First-principles data

## α-Ti [P6₃/mmc]
DFT (PBEsol) results
lattice parameter a: 2.900 Å
c-axis length: 4.581 Å
D_calc: 4.763 g/cm3
mean nearest-neighbor separation: 2.837 Å
shortest nearest-neighbor distance: 2.837 Å
experimental value: a = 2.95, c = 4.71 Å (hcp), density 4.5 g/cm³ (298 K)

## triclinic TiSiN₂O [P1], neutral V_{Ti}, 30-atom cell
DFT-LDA results
mean outward displacement of first-shell atoms from the defect site: 0.233 Å
largest displacement of a host atom: 0.785 Å

## Mg3AsSb [Pm]
DFT (PBE) results
lattice parameter a: 4.414 Å
cell parameter along the b axis: 4.642 Å
c-axis length: 6.580 Å

## zinc-blende SiGe [F-43m]
GFN1-xTB (tight binding) results
polycrystalline longitudinal sound velocity: 5.960 km s⁻¹
isotropic aggregate V_S: 3.287 km s⁻¹
Debye temperature from elastic constants: 382.7 K

## orthorhombic Zr₂TaNb₅N₅ [Pmm2], Sb_{Nb} (site 4 of 5), 1 in 10
DFT (r2SCAN) results
lattice parameter a: 4.390 Å
cell parameter along the b axis: 4.576 Å
c-axis length: 8.754 Å
mean dopant-site bond length (CN = 4): 2.465 Å
relative variation of the volume per atom: 2.745 %

## tetragonal BaSrTiSnO₆ [I4̄]
DFT (PBE) results
remark: doubtful: the cell and its end members may not have kept one structure
Sr₂TiSnO₆–Ba₂TiSnO₆ mixing energy (I4/m endmembers as reference): 10.37 meV per atom

## InTe, Hg_{In} in a sheet, 1 in 18
HSEsol results
remark: doubtful
total magnetic moment per cell: 1 μ_B

## rhombohedral ordered Sn₀.₅Si₀.₃Ge₀.₂ [R3m]
PET-OMat-S (machine-learned potential) results
volume per atom: 28.8 A^3/atom

## tetragonal LiMnAsO₄ [I4̄], (100) face, 5.0 Å film
PET-OMat-S (machine-learned potential) results
E_surf: 0.54 J/m²

## fluorite CdF2 [Fm-3m], (111) surface, 15.8 Å film
DFT (PBE) results
mean nearest-neighbor separation: 2.374 Å
slab thickness between the outermost nuclei: 14.26 Å
shortest nearest-neighbor distance: 2.373 Å

## orthorhombic Ta₂NbSi₆ [C222], (001) face, 19.7 Å film
DFT (PBEsol) results
density of states within about 0.2 eV of the Fermi energy: 0.571 states/eV per atom

## monoclinic ordered NbAs₀.₇₅P₀.₂₅ [C2], Se_{As} (site 2 of 2), 1 in 12
PET-OMat-S (machine-learned potential) results
ΔE_sub: -0.06 eV

## trigonal ordered In₀.₅Ga₀.₅Se₀.₇₅Te₀.₂₅ [P3m1], neutral In_{Ga} (next to 1 In and 3 Se), 32-atom cell, from the pure elements
PET-OMat-S+D3(BJ) (machine-learned potential) results
energy of formation: -0.02 eV

## monoclinic Ru₂GaBi [P2₁], (001) face, 10.1 Å film
DFT (PBE) results
density of states within about 0.2 eV of the Fermi energy: 1.025 states/eV per atom

## rhombohedral PbSiC₂ [R3m], (112̄0) face, 10.2 Å film
DFT (PBEsol) results
workfunction: 4.58 eV

## NiAs-type CrSe [P63/mmc], (10-10) surface, 6.5 Å film
DFT (PBE) results
remark: not the ground state
density of states within about 0.2 eV of the Fermi energy: 0.377 states/eV per atom
electron spin polarization in an energy window around E_F: 77.02 %
largest local magnetic moment (spin contribution): 3.684 μ_B